Task: estimate the G0W0@r2SCAN, before the exciton result for kyanite (Al2SiO5) (P-1).
Answer: calculated band gap by G0W0, before the exciton 9.33 eV

Q: What does G0W0@r2SCAN, before the exciton give for Sc2TiO5 (Cmcm)?
A: The calculated band gap by G0W0, before the exciton is 5.40 eV.